TaCo4Al5 (P4/mmm), (101) surface, 5.6 Å film by PBEsol -> work function 4.20 eV
Zn2InSb2 (P-3m1, No. 164), (11-20) slab, t_film = 6.5 Å by PBEsol -> work function 4.65 eV
SrAuP, film, in (100) orientation,, ~8 Å thick, indexed on the ordered crystal's axes, outermost Au replaced by Hg by MS1 -> work function 3.10 eV
Zr2TiVC4 (R3m), (11-20) surface, 7.9 Å film by PBEsol -> work function 3.66 eV
Y2Pt2Bi (P4/mbm, No. 127), (100) slab, t_film = 15.8 Å by HSE03+SOC -> work function 3.26 eV
TiTaO4 (P2/c, No. 13), (010) slab, t_film = 11.3 Å by PBEsol -> work function 4.11 eV
YHfSb, (100) film, about 8 Å thick (on the ordered crystal's own axes), with Sc for the outermost Y by PBEsol -> work function 3.86 eV
V2MoMn (Fm-3m, No. 225), (110) slab, t_film = 8.3 Å by PBEsol -> work function 4.76 eV
W3Al8 (C2/m, No. 12), (100) slab, t_film = 8.9 Å by LDA -> work function 4.33 eV
Pd8Si2P (C2/m, No. 12), (110) slab, t_film = 11.6 Å by r²SCAN -> work function 4.49 eV
TiFe2Si (Fm-3m), (110) surface, 4.0 Å film by r²SCAN+SOC (remark: doubtful) -> work function 4.02 eV
Ti2TaNb8, film, in (001) orientation,, ~12 Å thick, indexed on the ordered crystal's axes, outermost Nb replaced by Sc by r²SCAN -> work function 3.00 eV
PtNiAl2, film, in (110) orientation,, approx. thickness 8 Å, Ga instead of the outermost Al by r²SCAN -> work function 4.82 eV
LaTiO3 (C2/m), (100) surface, 13.1 Å film by PBEsol -> work function 1.86 eV
Sc5TiAs6 (C2/m, No. 12), (010) slab, t_film = 11.4 Å by HSE06 -> work function 3.68 eV
WP2 (Cmc2_1, No. 36), (100) slab, t_film = 4.7 Å by HSE06 -> work function 4.57 eV
Zr3As2 (Pnma, No. 62), (001) slab, t_film = 10.1 Å by r²SCAN+D3(BJ)-ATM -> work function 3.94 eV
Nb4Ru5Zn (P4/mmm, No. 123), (110) slab, t_film = 4.4 Å by r²SCAN+D3(BJ)-ATM -> work function 4.50 eV
InGaTe2, neutral tellurium-on-gallium antisite in a sheet, 36-atom supercell by LDA (remark: doubtful) -> work function 4.62 eV
CaIrInGa2Al (Pmma), (001) surface, 7.1 Å film by optB88-vdW -> work function 3.38 eV
Ca2Pd2Bi, film, in (100) orientation,, ~8 Å thick, indexed on the ordered crystal's axes, outermost Ca replaced by Sr by r²SCAN -> work function 2.38 eV
ScHfTe4 (P2/m, No. 10), 2D sheet, 3 layers thick by LDA -> work function 5.60 eV
SrSc4Zn5 (P4/mmm), (110) surface, 9.6 Å film by r²SCAN -> work function 3.49 eV
Ti2Ge (P4/nmm), (100) surface, 11.0 Å film by optB88-vdW -> work function 3.96 eV
ZrAsS (Immm, No. 71), (100) slab, t_film = 5.4 Å by r²SCAN -> work function 3.54 eV
HfTi2Al4 (I4/mmm, No. 139), (101) slab, t_film = 4.1 Å by LDA -> work function 4.48 eV
RuO2 (P4_2/mnm, No. 136), (110) slab, t_film = 6.3 Å by PBEsol -> work function 5.57 eV; vs measured: RuO2 (tetragonal, P42/mnm): work function = 5.2 eV
Mg5Zr4, (101) film, about 8 Å thick ({103} on the underlying tetragonal axes) by vdW-DF3-opt1 -> work function 3.76 eV
Ti2WRu (P4/mmm, No. 123), (110) slab, t_film = 8.7 Å by r²SCAN -> work function 4.58 eV
MoCoNi (P3m1), (11-20) surface, 3.9 Å film by rev-vdW-DF2+SOC -> work function 4.57 eV
CrPdP, film, in (10-10) orientation,, approx. thickness 11 Å, Mn instead of the outermost Cr by PBEsol -> work function 4.29 eV
TiIrAu, (100) film, about 13 Å thick (on the ordered crystal's own axes), with Ag for the outermost Au by HSE06 -> work function 4.51 eV